First-principles data

compound & space group & method & remark & LO phonon at Γ [cm⁻¹] & experimental value \\
\hline
rock-salt europium(II) telluride & Fm$\bar{3}$m, cubic & r²SCAN & the same as its TO mode, since it is a metal in this method & 110 & EuTe (phase not stated): zone-centre LO phonon 145 cm⁻¹ (1.8 K, resonant Raman scattering) \\
rock-salt LaS & Fm-3m & rev-vdW-DF2 & the same as its TO mode, since it is a metal in this method & 264 & - \\
cadmium(II) chloride & R$\bar{3}$m, rhombohedral & r2SCANh & the highest of several in any direction & 236 & - \\
2H-SnS2 & P-3m1 & RPBE & it relaxed far from the starting structure; the highest of several in any direction & 336 & - \\